formula; symmetry; case; functional; computed VBM–CBM gap [eV]; observed
corundum-type In2O3; R-3c; -1.6% biaxial strain in the (0001) plane; GGA-PBEsol; 1.20; unstrained In2O3 (corundum type, R-3c): band gap = 3.0 eV (approximate)
InAlSb₂; Pmc2₁; -; r²SCAN0; 2.16; -
YAl4BN6; P3m1; at 6 GPa; revPBE; 2.84; -
Sc₂AlGa₃N₆; Cm; -; PBE0+D3(BJ); 3.80; -
Sc₂TaNbN₄; P3m1; 5 GPa; LDA; 0.00; -
TiSiC₂; P3m1; under biaxial strain of +2.4% in the (0001) plane, other dimensions fixed; LDA; 1.08; -
Ga₄SiO₈; C2/m; -; PBE0@PBE; 5.22; -
Mn2AlB; Pmn21; -; GGA-PBEsol; 0.00; -